Crystal	Space group	Functional	Remark	Formation energy [eV/atom]	experimental value
PbO2	I41/amd	DFT-HSE06	-	-0.69	PbO2 (P42/mnm): formation enthalpy -276.65 kJ/mol (298 K)
monoclinic Sr4CdHgAs4	No. 8	DFT-HSE06	-	-1.05	-
orthorhombic Ga2Al2In3P7	No. 44	DFT-PBEsol	-	-0.36	-
trigonal Ga3B3As4Sb2	No. 156	DFT-r2SCAN	-	0.08	-
monoclinic TaVMo2	No. 12	RPA@r2SCAN	-	-0.07	-
monoclinic NaO2F2	No. 12	r2SCAN+rVV10	-	-1.12	-
trigonal TlSbTeO6	No. 149	DFT-PBEsol	-	-1.22	-
rhombohedral NaRb4NBr2	No. 166	vdW-DF-C09	doubtful: it includes the strain energy of another functional's geometry	-0.83	-